Calculated properties

Q: What does PBEsol ΔSCF on r2SCAN+rVV10 geometries give for an O atom (in C3CoNO4; bonded to N, and to Si of the surface) of reacted Co(CO)3(NO) (inserted into a surface Si-Si bond) on silicon (100) surface in the 2×1 reconstruction with one hydrogen atom bonded to each dimer atom (areal coverage of 0.85 per square nanometer) (remark: not checked against measurements; other products may be lower; less sure, as electrons probably drifted into a level that the hole pulls down)?
A: The ΔE_B(O 1s) relative to N-bonded O in Co(CO)₃(NO) gas is -3.81 eV.

Q: What does PBEsol ΔSCF on HSE06 geometries give for an O atom (bonded to 3 Ga at 1.92 to 2.23 Å and 1 Al at 1.94 Å; 0.1 Å from the defect's centre; 1.4 Å into the Al0.25Ga0.75N from the interface at the Ga face (0001) of Al0.25Ga0.75N) at an N vacancy (charge +3; 1.5 Å into the Al0.25Ga0.75N from the interface at the Ga face (0001) of Al0.25Ga0.75N) in a stack of Al₀.₂₅Ga₀.₇₅N(0001) with an overlayer of Al₂O₃ (remark: atoms' shifts narrowly missed their lab check; one small model of the interface; the glass has partly ordered; includes a wider rearrangement of the stack; atoms move off their sites; includes this model's interface dipole; not converged with the cell's size)?
A: The ΔE_B(O 1s) referenced to the average line position inside the a-Al₂O₃ layer without the defect is 1.84 eV and the oxygen 1s chemical shift excluding final-state screening, referred to the average photoemission line inside the amorphous Al₂O₃ film without the defect is 3.03 eV.

Task: estimate the LAK ΔSCF on r2SCAN geometries result for an O atom (neighbours Ga at 1.93 Å (which has 4 O), Ga at 1.98 Å (5 O), Zn at 2.06 Å (4 O), In at 2.33 Å (6 O); 2.44 Å from the defect) at an O vacancy (charge 0; the missing O was bonded to 1 In, 1 Ga and 2 Zn; nearest metals Zn at 1.4 Å, Zn at 1.7 Å, In at 2.3 Å, Ga at 2.7 Å and Ga at 3.1 Å) in a-InGaZnO₄ cooled at a rate of 3 × 10¹² K/s (remark: not checked against measurements; a learned potential made the glass; includes a lasting rearrangement of the glass).
Answer: O 1s binding energy relative to the average for oxygen in the defect-free film 0.54 eV

Task: estimate the r2SCAN ΔSCF on HSE06 geometries result for an O atom (bonded to 2 Al at 1.79 to 1.83 Å and 1 Zn at 2.11 Å; 4.1 Å from the defect's centre; 0.6 Å into the amorphous Al2O3 from the interface) at an O vacancy with 2 N in place of 2 O beside it (charge +2; 1.2 Å into the amorphous Al2O3 from the interface) in a stack of a-Al₂O₃-coated a-InGaZn₄O₇ (remark: atoms' shifts narrowly missed their lab check; one small model of the interface; includes a wider rearrangement of the stack).
Answer: defect-induced shift in the O 1s binding energy of the same atom 1.61 eV

Q: What does LAK ΔSCF on r2SCAN geometries give for an O atom (neighbours In at 2.08 Å (which has 5 O), In at 2.10 Å (6 O), In at 2.24 Å (6 O); 2.49 Å from the defect) at an O vacancy (charge 0; the missing O was bonded to 4 In; nearest metals In at 1.9 Å, In at 2.1 Å, In at 2.2 Å, In at 2.6 Å and In at 3.6 Å) in amorphous In-Ga oxide (In:Ga = 2:1) (remark: not checked against measurements; a learned potential made the glass; it may ionize in a larger cell)?
A: The O 1s binding energy relative to the average for oxygen in the defect-free film is -0.26 eV.

Q: What does PBEsol ΔSCF on HSE06 geometries give for the mean line of the regular O atoms inside the amorphous SiO2 in a stack of amorphous Al2O3 on amorphous SiO2 (remark: one small model of the interface; includes this model's interface dipole)?
A: The ΔBE(O 1s) vs. the amorphous Al₂O₃ interior mean is 0.68 eV.

Task: estimate the HSE06 ΔSCF on r2SCAN geometries result for a N-on-O substitution paired with an Al-on-In substitution in c-indium(III) oxide (charge +1, on the In site with 6 O at 2.13 to 2.23 Å, atom: O with 1 N at 1.60 Å, 1 Al at 2.01 Å and 2 In at 2.38 to 2.40 Å, 1.6 Å from the defect) (remark: such values missed their lab check).
Answer: O 1s binding energy shift with respect to the pristine bulk 1.55 eV

Task: estimate the PBEsol ΔSCF on HSE06 geometries result for an O atom (bonded to 1 H at 0.96 Å, 1 Si at 1.71 Å and 1 Hf at 2.24 Å; bonded to the added H; 1.8 Å into the amorphous SiO2 from the interface) at interstitial H (charge +1; 2.3 Å into the amorphous SiO2 from the interface) in a stack of amorphous HfO2 on amorphous SiO2 (remark: atoms' shifts narrowly missed their lab check; one small model of the interface; includes a wider rearrangement of the stack; atoms move off their sites; includes this model's interface dipole).
Answer: ΔE_B(O 1s) referenced to the average line position inside the a-HfO₂ layer without the defect 3.36 eV, oxygen 1s chemical shift excluding final-state screening, referred to the average photoemission line inside the amorphous HfO₂ film without the defect 1.86 eV and final-state shift ΔE_FS(O 1s) vs. the mean line inside a-HfO₂ without the defect 1.50 eV

Task: estimate the PBEsol ΔSCF on r2SCAN+rVV10 geometries result for an O atom (bonded to Mo, and to Ir of the surface) of intact adsorbed MoO2Cl2 on Ir(111) (clean surface) (areal coverage of 0.98 per square nanometer) (remark: not checked against measurements; partly dissociated, with a bond stretched by over 18%; at best metastable, as a reacted form is lower).
Answer: O 1s XPS chemical shift referenced to O bonded to Mo in the free MoO₂Cl₂ molecule after addition of the adsorbate-free surface's work function -2.92 eV

Task: estimate the HSE06 ΔSCF result for an O atom (bonded to 3 Al at 1.74 to 1.88 Å; 2.7 Å from the defect's centre; 2.9 Å into the amorphous Al2O3 from the interface at the Ga face (0001) of GaN) at an O vacancy (charge 0; 4.8 Å into the amorphous Al2O3 from the interface at the Ga face (0001) of GaN) in a stack of Al2O3 on GaN(0001) (remark: atoms' shifts narrowly missed their lab check; one small model of the interface; the glass has partly ordered).
Answer: ΔE_B(O 1s) referenced to the average line position inside the a-Al₂O₃ layer without the defect -0.92 eV

Q: What does r2SCAN ΔSCF give for an O atom (neighbours Zn at 1.88 Å (which has 4 O), Ga at 1.90 Å (4 O), Zn at 1.96 Å (4 O), Zn at 2.04 Å (4 O)) in non-crystalline In–Ga–Zn oxide with [In]:[Ga]:[Zn] = 5:1:3 (melt-quench model no. 2, without defects) (remark: not checked against measurements; a learned potential made the glass)?
A: The O 1s binding energy relative to the average for oxygen in the defect-free film is 0.82 eV.

Task: estimate the r2SCAN ΔSCF on HSE06 geometries result for an O atom (bonded to 1 Si at 1.53 Å; 0.0 Å from the defect's centre; 5.5 Å into the amorphous SiO2 from the interface) at an O dangling bond (backed by one Si) (charge -1; 5.5 Å into the amorphous SiO2 from the interface) in a stack of SiO2 on Si(001) (model 3) (remark: atoms' shifts narrowly missed their lab check; one small model of the interface).
Answer: ΔE_B(O 1s) referenced to the average line position inside the a-SiO₂ layer without the defect -5.37 eV

Q: What does r2SCAN ΔSCF give for an O atom (neighbours Ga at 1.80 Å (which has 4 O), Ga at 1.83 Å (4 O), Ga at 2.34 Å (5 O); 2.99 Å from the defect) at an O vacancy (charge +2; the missing O was bonded to 1 Ga and 2 Zn; nearest metals Zn at 2.4 Å, Zn at 2.6 Å, Ga at 2.8 Å, Ga at 3.4 Å and Ga at 3.4 Å) in non-crystalline In–Ga–Zn oxide with [In]:[Ga]:[Zn] = 1:3:2 (remark: not checked against measurements; a learned potential made the glass; without the cell's charged background, about 0.2 eV higher per unit of positive charge)?
A: The O 1s binding energy relative to the average for oxygen in the defect-free film is 0.00 eV.

Q: What does HSE06 ΔSCF on r2SCAN+rVV10 geometries give for an O atom (in BCl3HHfO2; bonded to B and Hf; accepting an H bond from O) of the adsorbed product of the step B-O-H* + HfCl4 → B-O-HfCl3* + HCl (earlier: BCl3 binds at O-H and loses Cl as HCl, then H2O replaces the grafted group's Cl with OH, releasing HCl (twice)) on (101) face of alpha-cristobalite SiO₂ carrying 4.9 hydroxyls per square nanometre as single silanols (areal coverage of 0.61 per square nanometer) (remark: not checked against measurements; the product may have lower forms)?
A: The oxygen 1s core-electron binding energy shift (ΔCEBE) from O bonded to 2 H in gaseous H₂O is -2.70 eV.

Task: estimate the HSE06 ΔSCF result for an O atom (bonded to 1 Ge at 1.73 Å and 1 Hf at 2.14 Å with an angle of 135°; 1.2 Å into the amorphous HfO2 from the interface) in a stack of HfO₂ film on the Ge(001) substrate (remark: atoms' shifts narrowly missed their lab check; one small model of the interface).
Answer: ΔBE(O 1s) vs. the amorphous HfO₂ interior mean -0.07 eV

Q: What does PBEsol ΔSCF on r2SCAN geometries give for an O atom (bonded to 1 Si at 1.65 Å and 3 Mo at 2.17 to 2.44 Å; 1.5 Å into the amorphous SiO2 from the electrode's outer plane) in a stack of Mo(110)–amorphous SiO₂–Mo(110) junction with O added at an areal density of 1.8 nm⁻² (remark: atoms' shifts narrowly missed their lab check; one small model of the interface; the stack has a lower, rebuilt form; the shift's zero is unsure by a few tenths of an eV)?
A: The ΔE_B(O 1s) relative to the a-SiO₂ average taken 3–5.5 Å from the metal electrode is -0.59 eV, the initial-state part of the O 1s XPS chemical shift, measured from the mean peak position 3–5.5 Å away from the metal in the amorphous SiO₂ is 0.91 eV and the ΔBE(O 1s) from final-state screening (vs. a-SiO₂ average at 3–5.5 Å from the metal) is -1.50 eV.

Task: estimate the PBEsol ΔSCF on HSE06+D3(BJ) geometries result for an O atom (bonded to 2 Hf at 1.93 to 1.99 Å with an angle of 109°; 0.0 Å from the defect's centre; 1.5 Å into the amorphous HfO2 from the interface) at an O dangling bond (backed by two Hf) (charge -1; 1.5 Å into the amorphous HfO2 from the interface) in a stack of a-HfO₂ on monolayer WSe₂ (remark: atoms' shifts narrowly missed their lab check; one small model of the interface).
Answer: defect-induced shift in the O 1s binding energy of the same atom -2.39 eV, initial-state O 1s binding energy shift relative to the same atom in the defect-free structure -1.69 eV and final-state contribution to the O 1s core-level shift relative to the same atom without the defect -0.70 eV

Task: estimate the PBEsol ΔSCF on r2SCAN+rVV10 geometries result for an O atom (bonded to C) of intact adsorbed CO on pristine TiN (100) facet (areal coverage of 0.86 per square nanometer) (remark: not checked against measurements).
Answer: O 1s XPS chemical shift referenced to O bonded to C in the free CO molecule after addition of the adsorbate-free surface's work function -6.77 eV

Task: estimate the HSE06 ΔSCF on r2SCAN geometries result for an O atom (of a hydroxyl; neighbours Zn at 1.98 Å (which has 5 O), Ga at 2.11 Å (5 O), Ga at 2.18 Å (5 O); H at 0.969 Å; 0.97 Å from the defect) at interstitial H (charge +1; as a hydroxyl; nearest metals Ga at 2.4 Å, Zn at 2.4 Å, Ga at 2.6 Å, Ga at 3.1 Å and Ga at 3.2 Å) in a-GaZnO (Ga:Zn = 5:1) (remark: a learned potential made the glass; without the cell's charged background, about 0.2 eV higher per unit of positive charge).
Answer: O 1s binding energy relative to the average for oxygen in the defect-free film 1.43 eV

Q: What does r2SCAN ΔSCF give for an O atom (neighbours Ga at 1.91 Å (which has 5 O), In at 2.09 Å (5 O), In at 2.35 Å (6 O), In at 2.40 Å (6 O); 2.88 Å from the defect) at an O vacancy (charge +2; the missing O was bonded to 2 In and 1 Ga; nearest metals In at 2.1 Å, Ga at 2.4 Å, In at 2.8 Å, In at 3.1 Å and In at 3.5 Å) in a-InGaO (In:Ga = 3:1) (remark: not checked against measurements; a learned potential made the glass; includes a lasting rearrangement of the glass; without the cell's charged background, about 0.2 eV higher per unit of positive charge)?
A: The O 1s binding energy relative to the average for oxygen in the defect-free film is 0.11 eV.

Q: What does r2SCAN ΔSCF give for a Nb-on-Ga substitution in monoclinic gallium(III) oxide (charge +2, on the Ga site with 6 O at 1.94 to 2.07 Å, atom: O with 1 Nb at 1.90 Å and 2 Ga at 1.91 to 2.09 Å, 1.9 Å from the defect) (remark: such values missed their lab check)?
A: The oxygen 1s core-electron binding energy minus its value at the same site in the defect-free lattice is 1.51 eV, the O 1s core-level binding energy shift relative to the average over O sites in the perfect crystal is 1.28 eV, the initial-state O 1s binding-energy shift with respect to the corresponding site in the pristine crystal is 1.84 eV and the final-state relaxation contribution to the O 1s BE shift from the perfect-lattice value at the same site is -0.33 eV.

Task: estimate the LAK ΔSCF on r2SCAN geometries result for an O atom (neighbours In at 2.07 Å (which has 5 O), In at 2.12 Å (5 O), In at 2.16 Å (5 O); 2.6 Å from the defect) at an O vacancy (charge +2; the missing O was bonded to 3 In and 1 Zn; nearest metals Zn at 2.3 Å, In at 2.3 Å, In at 2.4 Å, In at 2.7 Å and Zn at 3.1 Å) in non-crystalline In–Ga–Zn oxide with [In]:[Ga]:[Zn] = 10:1:1 (remark: not checked against measurements; a learned potential made the glass; without the cell's charged background, about 0.2 eV higher per unit of positive charge).
Answer: O 1s binding energy relative to the average for oxygen in the defect-free film 0.38 eV

Task: estimate the LAK ΔSCF on r2SCAN geometries result for an O atom (neighbours Zn at 1.94 Å (which has 4 O), In at 2.13 Å (5 O), In at 2.27 Å (4 O), In at 2.38 Å (5 O); 3.78 Å from the defect) at an O vacancy (charge 0; the missing O was bonded to 2 In and 1 Ga; nearest metals In at 2.0 Å, In at 2.4 Å, Ga at 2.6 Å, Zn at 3.1 Å and In at 3.8 Å) in non-crystalline In–Ga–Zn oxide with [In]:[Ga]:[Zn] = 1:1:2 (remark: not checked against measurements; a learned potential made the glass).
Answer: O 1s binding energy relative to the average for oxygen in the defect-free film -0.11 eV

Task: estimate the LAK ΔSCF on r2SCAN geometries result for an O atom (neighbours Ga at 1.91 Å (which has 4 O), Zn at 2.00 Å (3 O), In at 2.13 Å (5 O); 2.35 Å from the defect) at an O vacancy holding one H (charge -1; as H on metal; the missing O was bonded to 1 In, 1 Ga and 2 Zn; nearest metals Zn at 1.6 Å, In at 2.0 Å, In at 2.2 Å, Zn at 2.3 Å and Ga at 3.0 Å) in amorphous In-Ga-Zn oxide (In:Ga:Zn = 4:2:3) (remark: not checked against measurements; a learned potential made the glass; it may ionize in a larger cell; metals trap two of the electrons, and in HSE06 such forms are almost never as stable as charge +1; without the cell's charged background, about 0.2 eV higher per unit of positive charge).
Answer: O 1s binding energy relative to the average for oxygen in the defect-free film -0.39 eV